Computed values

- GaAs [P63mc], extrinsic-type stacking fault on the (0001) plane, image separation of 56 Å: HSE06 on r2SCAN geometries (remark: a shift away from the gap comes only from the repetition; may be wrong, to judge by measurements) calculated band gap narrowing 0.004 eV, valence band edge relative to the perfect crystal's -0.011 eV, conduction band edge relative to the perfect crystal's -0.015 eV
- BN [P63mc], (11-20) inversion domain boundary with the IDB* structure, image separation of 30 Å: r²SCAN (remark: not checked against measurements; a shift away from the gap comes only from the repetition) calculated band gap narrowing 0.036 eV, valence band edge relative to the perfect crystal's -0.004 eV, conduction band edge relative to the perfect crystal's -0.040 eV
- AlSb [F-43m], APB on (110), faults at 31 Å intervals, with lateral offset from the ideal structure, compressive in-plane strain of 2% along both axes: TASK on r2SCAN geometries (remark: not checked against measurements) calculated band gap narrowing 0.296 eV, valence band edge relative to the perfect crystal's 0.188 eV, conduction band edge relative to the perfect crystal's -0.108 eV
- GaN [P63mc], Holt IDB on the (10-10) plane, laterally translated relative to the ideal structure, repeat distance of 30 Å: TASK on r2SCAN geometries (remark: not checked against measurements) calculated band gap narrowing 1.286 eV, valence band edge relative to the perfect crystal's 1.164 eV, conduction band edge relative to the perfect crystal's -0.122 eV
- AlN [P63mc], I3 stacking fault, also called T2, on the (0001) plane, image separation of 50 Å: r²SCAN (remark: not checked against measurements) calculated band gap narrowing 0.182 eV, valence band edge relative to the perfect crystal's 0.049 eV, conduction band edge relative to the perfect crystal's -0.133 eV
- Si [Fd-3m], coherent twin boundary on (111), under 2% compressive biaxial strain in the plane, repeated every 35 Å: HSE06 on r2SCAN geometries (remark: not checked against measurements; a shift away from the gap comes only from the repetition) calculated band gap narrowing -0.035 eV, valence band edge relative to the perfect crystal's 0.029 eV, conduction band edge relative to the perfect crystal's 0.063 eV
- C [Fd-3m], four-layer ABAB-stacked (hexagonal) inclusion on (111), for the pair of interfaces, repeat distance 51 Å: TASK on r2SCAN geometries (remark: not checked against measurements; a shift away from the gap comes only from the repetition) calculated band gap narrowing 0.078 eV, valence band edge relative to the perfect crystal's 0.118 eV, conduction band edge relative to the perfect crystal's 0.040 eV
- InSb [F-43m], APB on (110), after in-plane rigid-body translation from the ideal structure, 3% tensile strain normal to the plane, including work against the constant stress, fault spacing 31 Å: HSE06 on r2SCAN geometries (remark: not checked against measurements; the cell has little or no gap; a shift away from the gap comes only from the repetition) calculated band gap narrowing 0.053 eV, valence band edge relative to the perfect crystal's 0.112 eV, conduction band edge relative to the perfect crystal's 0.059 eV